Crystal & Symmetry & Case & Theory & Result \\
\hline
AlCu & R-3m & (11-20) surface, 5.6 Å film & DFT-LDA & work function 4.2 eV \\
Cu$_6$KRbS$_4$ & Cm & - & GGA-PBEsol & average volume per atom 18 A^3/atom \\